Simulation summary

crystal; space group; case; functional; result; measured
hexagonal O3Y2; P-3m1; strained +5.4% in shear between [0001] and [11-20]; DFT-PBEsol; low-frequency dielectric constant 20; unstrained O3Y2 (cubic, Ia-3): static permittivity = 15
orthorhombic ordered W0.25Mo0.75Te2; Imm2; biaxially strained by +3% in the (010) plane, cell otherwise fixed; r2SCAN+rVV10; "energy relative to the unstrained structure 22.12 meV atom⁻¹; mean in-plane stress (negative in compression) 4.343 GPa"; -